DFT results

CeO (space group Fm-3m), neutral Ce vacancy, 32-atom cell | r2SCAN+D3(BJ)+SOC | density of states within about 0.4 eV of the Fermi level: 1.868 states/eV per atom